DFT results

| Crystal | System | Theory | Remark | Result |
|---|---|---|---|---|
| pristine β-Ga2O3(010) | C atom (bonded to 2 H, C and S) of intact adsorbed EtSH, coverage 0.73 per nm² | r²SCAN+rVV10 | the surface is metastable, as it has a lower form; at best metastable, as a reacted form is lower | d(C–H) 1.09 Å; d(C–C) 1.51 Å; d(C–S) 1.83 Å; z − z(top heavy atom of the adsorbate-free surface) 2.8 Å |
| F-terminated Si(100)-(2×1) (one F per dimer atom) | C atom (bonded to 3 H and C; one of 2 alike) of intact adsorbed AlMe2(OiPr), coverage 0.85 per nm² | r²SCAN+rVV10 | at best metastable, as a reacted form is lower | d(C–H) 1.09 Å; d(C–C) 1.51 Å; z − z(top heavy atom of the adsorbate-free surface) 1.5 Å |